DFT results

| Formula | System | Functional | Remark | Calculated harmonic O-H stretch frequency [cm-1] | O–H bond distance [Å] | Q_B(H) [e] |
|---|---|---|---|---|---|---|
| interstitial H in amorphous InGaZnO4 (cooling rate of 3 × 10¹² K/s) | hydroxyl O bridging Zn at 2.02 Å, Ga at 2.16 Å and In at 2.32 Å, 1.74 Å between H and the next-closest O, defect in the +1 state | DFT (r2SCAN) | a learned potential made the glass; this method's wavenumbers just missed their lab check | 3204 | 0.991 | 0.61 |